triclinic Br5Cl3TaTl [No. 1]
functional: r2SCAN meta-GGA
electronic permittivity: 4.51